{"compound": "amorphous InGaZnO₄", "system": "In atom (bonded to 6 O; 3.72 Å from the defect) at an O vacancy holding one H (charge +1; as H on metal; the missing O was bonded to 3 In and 1 Zn; nearest metals Zn at 2.1 Å, In at 2.1 Å, In at 2.6 Å, In at 2.8 Å and Ga at 3.0 Å)", "method": "r2SCAN", "remark": "such values missed their lab check, which had only other elements; a learned potential made the glass; the structure isn't a minimum in HSE06", "¹¹⁵In NQCC (C_Q) [MHz]": 217, "asymmetry parameter η of the electric field gradient tensor": 0.39}